First-principles data

Task: estimate the WC result for BaSrCrNbO6 in F-43m (spin polarization neglected) (remark: doubtful: it includes the strain energy of another functional's geometry).
Answer: E − E(FM start) 1165 meV per Cr atom

Task: estimate the r²SCAN result for Hf2GeSiO8 in I-4.
Answer: calculated bandgap 5.20 eV

Task: estimate the optPBE-vdW result for ZnPtBi2O8 in P2/m (remark: doubtful: it includes the strain energy of another functional's geometry).
Answer: formation energy -0.97 eV/atom

Task: estimate the GGA-PBEsol result for double perovskite Ba2MnWO6 in Fm-3m (remark: not the ground state).
Answer: B0 115 GPa

Q: What does DD-PBE0 give for C10H4F2O2S in Pnma?
A: The calculated bandgap is 6.12 eV.

Q: What does HSE give for GaAl4PAs4 in R3m?
A: The calculated lowest direct band-gap energy E_dir is 2.284 eV.

Task: estimate the DFT-LDA result for CaCoSb2 in P4/nmm (under an applied pressure of 4 GPa) (remark: doubtful: differences from other cells or methods may come from unequal k-meshes, smearings or other settings).
Answer: MAE per atom (> 0 for easy axis) 0.009 meV per atom and magnetocrystalline anisotropy energy per unit volume (positive values favor an easy axis) 0.073 MJ/m³

Task: estimate the GGA-PBEsol result for TiTaO4 in P2/c.
Answer: density of electronic states g(E) within roughly 0.4 eV on either side of the Fermi level 0.462 states/eV per atom, degree of spin polarisation around EF 56.37 %, max. atomic spin moment ms 0.719 Bohr magnetons and relative energy E_rel (reference: P21/c ordering) -7.288 meV per atom

Q: What does GGA-PBEsol give for Sr3RuFe2Se9 in P-3m1 (remark: doubtful)?
A: The atomic volume is 22.9 Å3/atom.

Task: estimate the DFT-LDA result for Pb5Ge3O8 in I4mm.
Answer: electron band mass 0.35 mₑ

Q: What does HISS+SOC give for Ru2RhNiAl4 in P4mm?
A: The atomic volume is 12.7 Å3/atom.

Task: estimate the r²SCAN result for Ba3HfMn2O9 in P3m1 (remark: doubtful).
Answer: orientationally averaged effective hole mass (harmonic average) 1.449 mₑ

Task: estimate the r²SCAN result for PdPb4 in Ccce (in the unit cell of PdSn4) (remark: doubtful).
Answer: density of electronic states g(E) within roughly 0.2 eV on either side of the Fermi level 0.323 states/eV per atom

Task: estimate the DFT-LDA result for NbMoB2 in Amm2.
Answer: density of electronic states g(E) within roughly 0.2 eV on either side of the Fermi level 0.397 states/eV per atom and average Fermi velocity 5.411 10⁵ m/s

Task: estimate the PBEsol+DMFT result for Hf3RuCo2 in P-3m1.
Answer: max. long-lived d moment (PM state) 0.654 Bohr magnetons, largest equal-time local magnetic moment of any d shell 1.519 Bohr magnetons and quasiparticle mass enhancement factor m*/mb 1.788

Q: What does MACE-MPA-0 (machine-learned potential) give for Ba4CaO5 in I4/m?
A: The atomic volume is 20.3 Å3/atom.